Simulation summary

Fe4Si3Ge5 in C2 was studied in AM05 (remark: doubtful: it includes the strain energy of another functional's geometry), where its energy of mixing from FeGe2 and FeSi2 in the P42/mnm structure equals 16.43 meV/atom.
Within optPBE-vdW, Fe<sub>4</sub>Ge<sub>3</sub>Si<sub>5</sub> in C2, #5 is found to have an energy of mixing from FeGe2 and FeSi2 in the P42/mnm structure of 14.90 meV/atom.